Calculated properties

TASK on r2SCAN geometries run on AlN (P63mc) with C on 1.39% of the Al sites (6.7×10²⁰ cm⁻³), periodic array of neutral dopants, at the undoped r2SCAN lattice, site symmetry m, no spin-orbit coupling (remark: not checked against measurements; another form is close in energy, and other methods may prefer it) finished: share of the conduction band edge on C = 6.2 %, spin splitting of the conduction band edge (minority minus majority) = 0.158 eV